V2WO8 (Cm) by DFT (r2SCAN) => shear modulus μ 49 GPa, Young's modulus E 126 GPa
2H-MoSe2 (P63/mmc) by r2SCAN+rVV10 => lattice thermal conductivity along the most conductive direction at 300 K (dispersion-corrected r2SCAN) 49.1 W m-1 K-1
HgIn4As4Se (R3m) by r2SCAN+rVV10 => Λ at κ_cum/κ_L = 0.5 (r2SCAN phonon BTE, 300 K) 23.6 nm, four-phonon (4ph) share of scattering among the phonons responsible for heat transport at 300 K from the Peierls–Boltzmann equation in r2SCAN 29.4 %
Hf3SiO8 (P-43m) by r2SCAN+rVV10 => bulk modulus K 258 GPa
NaAsF6 (R-3) by r2SCAN+rVV10 => formation enthalpy -2.62 eV per atom
KTaS5(101) surface (P2_1/c) by DFT (r2SCAN) => surface energy γ 0.17 J/m^2
BaZnGaF7 (P2_1/c), gap: HSE06, wavelength: 589, thickness: 500 by r2SCAN with independent particles and HSE06's gap, where absorption reaches 1 per μm (remark: 0.97 eV above the gap) => photon energy at which the absorption coefficient reaches 1 μm⁻¹ 8.48 eV
ScZrN2 (P4/mmm) by DFT (PBEsol) => ρ(300 K) for 8 nm × 8 nm wire 18.4 uOhm cm
RbBa4Sb3O (I4/mcm) by r2SCAN with the gap of HSE06, with independent particles => largest principal value of the long-wavelength refractive index n_∞ 2.67, effective single-oscillator energy 3.9 eV
ZnAl2GeN4 (Pmn2_1) by G0W0 with spin-orbit coupling => calculated E_gap 4.90 eV
BaSiO3 (R-3m) by Boltzmann equation in r2SCAN => Wigner coherence term as a fraction of the total lattice thermal conductivity at 300 K (r2SCAN, Boltzmann transport) 15.28 %, lattice thermal conductivity anisotropy κ_max/κ_min at 300 K (r2SCAN) 1.74, lowest directional κ_L at 300 K (r2SCAN) 3.33 W m-1 K-1, r2SCAN average phonon linewidth-to-frequency ratio at 300 K 5.4 %, average lattice thermal conductivity at 300 K from the Boltzmann transport equation with r2SCAN 4.16 W m-1 K-1
CsMgP (P4/nmm) by Boltzmann equation in r2SCAN => Wigner coherence term as a fraction of the total lattice thermal conductivity at 300 K (r2SCAN, Boltzmann transport) 2.00 %, κ_L anisotropy (max/min) at 300 K from the r²SCAN phonon BTE 4.10, lattice thermal conductivity along the least conductive direction at 300 K (dispersion-corrected r2SCAN) 1.09 W m-1 K-1, r2SCAN+vdW average phonon linewidth-to-frequency ratio at 300 K 1.7 %, average lattice thermal conductivity at 300 K from the Boltzmann transport equation with r2SCAN 3.34 W m-1 K-1
Ti6InBi(211) surface (Pm-3) by DFT (r2SCAN) => surface energy γ 1.60 J/m^2
Ag2AlBS4 (I-4) by derived from AMSET without the carriers' screening of phonons (r2SCAN's bands fitted to HSE06's, with spin-orbit coupling), and from the phonons' Boltzmann equation (r2SCAN) => maximum p-type thermoelectric figure of merit at 600 K (κ_L scaled from 300 K) 0.691
CaZnAl3 (I4mm) by DFT (r2SCAN) => shear modulus μ 53 GPa, Young's modulus E 126 GPa
HgCd2S3 (Cc) by r2SCAN+rVV10 => shear modulus μ 15 GPa, Young's modulus E 42 GPa
BaGeTeO6 (P312) by r2SCAN+rVV10 => bulk modulus K 110 GPa
Zr2AlGe (P2_1/m) by DFT (r2SCAN) => r2SCAN square-wire resistivity ρ (w = 8 nm, T = 300 K, any SOC correction included) 22.0 uOhm cm, τ_Drude (300 K, r2SCAN, SOC-corrected where applicable) 16.6 fs, electrical resistivity due to phonon scattering at 77 K in the Ziman approximation, using r2SCAN with any correction for spin-orbit interaction 3.09 uOhm cm, ħω_p (r2SCAN, incl. any SOC correction) 3.61 eV, (1/ρ)(dρ/dT) of the phonon-limited resistivity at 300 K in r2SCAN with any SOC correction 0.374 % per K, ρ_max/ρ_min over crystal directions 3.35
ThMg (Pm-3m) by DFT (r2SCAN) => intermediate-to-maximum principal plasma frequency ratio 1, integrated solar absorptance A_sol of an optically flat surface 33 %, T_vis (daylight, 10 nm thick film) 16 %, plasmonic figure of merit −ε′/ε″ at 633 nm 0.46, reflectance R at λ = 633 nm 70 %, polarization contrast in reflectance at 633 nm 0 points
Na3TeF (Pm-3m), temperature: 900, bands: hse06, carriers: holes, doping: 19 by strained cells' stresses (r2SCAN+rVV10) => longitudinal elastic constant c_l (input to AMSET) 68 GPa
In3AsS2 (Pmn21) by r2SCAN+rVV10 => formation enthalpy -0.53 eV per atom
Ca2Pd2Al (C2/c) by DFT (r2SCAN) => ρ 4.92 g cm⁻³, formation energy with respect to competing phases -43 meV atom⁻¹, cohesive energy of the solid 3.99 eV per atom, DOS at E_F 0.29 per eV per atom
PdCd (P4/mmm) by r2SCAN+rVV10 => current spin polarization (I_maj − I_min)/(I_maj + I_min) 0.00 %, √⟨v_F²⟩ 12.06 10⁵ m/s, minimum plasma energy ħω_p over all directions 6.35 eV, ρλ product 11.7 10⁻¹⁶ Ω m², ρλ along the best axis 8.4 10⁻¹⁶ Ω m², resistivity × electron MFP, worst axis 14.6 10⁻¹⁶ Ω m²
Ti2CoAl8(113) surface (P4/mmm), nonmagnetic calculation by DFT (r2SCAN) => surface energy γ 1.41 J/m^2